First-principles data

Formula  System  Theory  Remark  ΔE_seg,FS from interstitial bulk W, minimum-energy site on either fracture surface, negative if bound [eV]
C-doped Σ5 (210)[001] symmetric tilt grain boundary of bcc W  one solute atom per 0.90 nm²  DFT (r2SCAN)  not checked against measurements  -3.40